Q: What does r²SCAN give for K2CdBr2Cl2 [C2/m, monoclinic] (remark: doubtful: the cell and its end members may not have kept one structure)?
A: The E_mix (ref. K2CdBr4 and K2CdCl4, both C2/m) is 4.190 meV/atom.